Computed values

1. hexagonal TaSi2 (10-10) on orthorhombic PbZrO3 (100): r2SCAN+rVV10 (remark: this method failed a lab check: work of separation) interfacial work of separation 1.73 J m-2
2. a-La2Sr2O5/4H-SiC gate stack: r2SCAN (remark: a learned potential made the glass) dielectric film density 4.973 g cm⁻³, high-frequency dielectric constant of the insulator 3.597